First-principles data

- BN, Ni migration by the interstitial mechanism, hexagonal, charge 0: HSE06 (remark: In this method r2SCAN's two structures are level within 0.03 eV, so they probably aren't its own minimum and saddle, and its own barrier may be higher; this method missed its lab check) hopping barrier within the (0 0 1) plane 0.00 eV
- elemental silicon, diffusion of the Se_Si-V_Si complex, q=+1, unpaired electrons: 1: HSE06 (remark: The lowest form's or the saddle's largest moves, in the smaller cell and then in HSE06, add up to over 0.8 Å, so HSE06's value is less sure) Em (3D) 2.07 eV, highest transition-state energy among solute hops 1.52 eV
- bixbyite yttrium sesquioxide (Ia3̄), Auᵢ migration, q=+1: r²SCAN Em (3D) 0.69 eV
- Ge (Fd-3m), Co migration by the interstitial mechanism, diamond-cubic, charge +1, unpaired electrons: 2: r²SCAN (remark: The search reached its limit of time before it had tried every likely hop, so a lower path is likelier than usual) Em (3D) 0.35 eV
- HfSiO4, Ag migration by the interstitial mechanism, zircon-type, charge 0, unpaired electrons: 1: r²SCAN (remark: this method missed its lab check) migration barrier along [0 0 1] 0.08 eV
- rhombohedral yttrium oxide fluoride (R3̄m), Gaᵢ migration, q=+3: HSE06 (remark: In r2SCAN a form with the displaced host atom further from the guest, or the host further rearranged, lies up to 0.4 eV below the lowest compact form; In r2SCAN the search met a form with two or more host atoms on other elements' sites, 2.1 eV under the path's top) barrier to migration along the (0 0 1) plane 1.96 eV
- alpha-germanium(II) sulfide, germanium vacancy hopping, ion charge: 2, path: the easiest: HSE06 on a learned potential's paths migration barrier Em 0.87 eV
- monoclinic hafnium(IV) oxide (P2₁/c), Ruᵢ migration, q=+1, unpaired electrons: 1: HSE06 barrier to migration along the (1 0 0) plane 3.26 eV
- zinc telluride, Siᵢ migration, q=+2: HSE06 (remark: this method missed its lab check) Em (3D) 1.27 eV
- GeO2 (P42/mnm), W migration by the interstitial mechanism, rutile, charge +3, unpaired electrons: 1: HSE06 migration barrier along [0 0 1] 2.39 eV
- SiC, Pt migration by the interstitial mechanism, 4H, charge 0: r²SCAN (remark: this method missed its lab check) hopping barrier within the (0 0 1) plane 0.87 eV
- ZnSe (F-43m), Si migration by the interstitial mechanism, zinc-blende, charge +2: HSE06 Em (3D) 0.71 eV